Q: What does r2SCAN+rVV10 give for the reaction O-H* + HfI4 → O-HfI3* + HI at a full inhibitor layer of bis(dimethylamino)dimethylsilane (bound by SiMe2(NMe2)2 + H* → SiC4H12N* + C2H7N; 1.7 per nm²) on a-HfO2 with an OH site density of 6.7 sites/nm² (1.19 nm² supercell) (remark: an unconfirmed saddle; one patch of a glass that a learned potential made; other bonds change too)?
A: The interatomic distance between the reacting hydrogen and iodine atoms at the transition state is 1.77 Å, the interatomic distance between the reacting hafnium and oxygen atoms at the transition state is 2.11 Å, the interatomic distance between the reacting oxygen and hydrogen atoms at the transition state is 1.56 Å and the interatomic distance between the reacting hafnium and iodine atoms at the transition state is 3.71 Å.

Task: estimate the r2SCAN+rVV10 result for the reaction O-H* + HfI4 → O-HfI3* + HI at a full inhibitor layer of trimethoxy(propyl)silane (bound by Si(nPr)(OMe)3 + H* → SiC5H13O2* + CH4O; 2.8 per nm²), less one molecule per cell, on amorphous SiO2 with 4.1 OH per nm² (1.45 nm² cell) (remark: one patch of a glass that a learned potential made; the slab has a lower form).
Answer: interatomic distance between the reacting hydrogen and iodine atoms at the transition state 1.77 Å, interatomic distance between the reacting hafnium and oxygen atoms at the transition state 2.01 Å, interatomic distance between the reacting oxygen and hydrogen atoms at the transition state 1.36 Å and interatomic distance between the reacting hafnium and iodine atoms at the transition state 3.41 Å